compound & symmetry & theory & result \\
\hline
Sc$_{4}$Pt$_{3}$In & P4/mmm & DFT (r2SCAN) & minimum Sc–Pt interatomic distance 2.84 Å; minimum Sc–In interatomic distance 2.95 Å \\
Ag$_{2}$Au$_{9}$In & P4/mmm & DFT (r2SCAN) & interband ε$_{2}$ at 0.5 eV 81; interband ε$_{2}$ at 0.75 eV 29; interband ε$_{2}$ at 1 eV 14; interband ε$_{2}$ at 1.25 eV 6.9; interband ε$_{2}$ at 1.5 eV 4.4; interband ε$_{2}$ at 2 eV 2.7 \\
Sc$_{6}$P$_{2}$O & P2$_{1}$/c & DFT (r2SCAN) & E$_{f}$ -1.50 eV atom⁻¹ \\
C$_{6}$H$_{9}$Cl$_{3}$O & P2$_{1}$/c & r2SCAN+rVV10 & hull distance 181 meV/atom; cohesive energy E$_{c}$ 4.17 eV atom⁻¹; D$_{calc}$ 1.57 g/cc \\